2H-WS2 (P63/mmc) with Br on 1% of the S sites (3.7×10²⁰ cm⁻³), bulk layered crystal, periodic array of neutral dopants, at the undoped r2SCAN+rVV10 lattice, no spin-orbit coupling / LAK on r²SCAN+rVV10 geometries (remark: not checked against measurements; its carriers are neither clearly free nor bound) / change in VBM energy due to doping, with the host atom cores as reference -0.015 eV / VBM spectral weight 99 % / percentage contribution of bromine to the valence band maximum (VBM) 0.1 % / energy of the minority-spin valence band edge relative to the majority-spin edge 0.015 eV
adsorbate-free Cu (111) facet, surface Cu atom (bonded to 9 Cu, and to F of the adsorbate; level with the adsorbate-free surface's top heavy atom; one of 3 alike) beside reacted FNO (split into F (on Cu) and NO (on Cu)), coverage 1.14 per nm² / PBEsol ΔSCF on r²SCAN+rVV10 geometries (remark: its lab check passed, but had no case like this; other products may be lower) / E_B(Cu 2p3/2) (E_F = 0, calibrated to one experimental line) 932.36 eV / Cu 2p3/2 chemical shift referenced to the substrate's own Cu 2p3/2 line -0.45 eV